First-principles data

Q: What does MACE-MPA-0 (machine-learned potential) give for Si8 W1 (#139)?
A: The formation enthalpy is 0.35 eV per atom.

Q: What does MGGAC give for Sr2BiSbO4BrCl (Pm) (at 4 GPa)?
A: The harmonic mean of the directional hole effective masses is 1.359 m_0.

Task: estimate the DFT (PBEsol) result for Li2 Lu2 Pb1 Pd2 Si1 (#160).
Answer: minimum optical phonon frequency ω$_{min}$ at the Γ point (imaginary modes negative) 63.18 cm-1

Q: What does DFT-LDA give for ordered Cd$_{0.5}$Zn$_{0.5}$Te (#115) (under uniaxial strain of +3% in the [110] direction, other dimensions fixed)?
A: The theoretical energy band gap is 0.42 eV.

Q: What does r2SCAN meta-GGA give for O2 P1 Ti3 (#164)?
A: The formation enthalpy is -1.96 eV per atom.

Task: estimate the DFT (PBEsol) result for Al3 Ba2 Cd4 Cu1 (#115).
Answer: minimum optical phonon frequency ω$_{min}$ at the Γ point (imaginary modes negative) -30.37 cm-1

Q: What does DFT (PBEsol) give for Ag1 Ba4 Li3 Pd4 Zn4 (#160)?
A: The bulk modulus B is 42 GPa.

Q: What does TASK give for Cu2 Si1 Sr1 Te4 (#23) (remark: doubtful: the gap is so narrow that the bands may be inverted)?
A: The electron effective mass is 0.29 m_0.

Q: What does HSE06 hybrid DFT give for thortveitite-type Mn$_2$As$_2$O$_7$ (AFM stacking of FM (100) layers)?
A: The magnetization M is 0.00 μ_B/atom.

Task: estimate the AM05 result for Co2 Ge3 V3 W1 (#38) (remark: doubtful: it includes the strain energy of another functional's geometry).
Answer: formation enthalpy -0.27 eV per atom

Task: estimate the HSE06 hybrid DFT result for C4 Mo1 V3 (#123).
Answer: theoretical energy band gap 0.00 eV

Task: estimate the r2SCAN meta-GGA result for I1 La1 O4 Y2 (#123) (remark: doubtful).
Answer: harmonic mean of the directional hole effective masses 1.477 m_0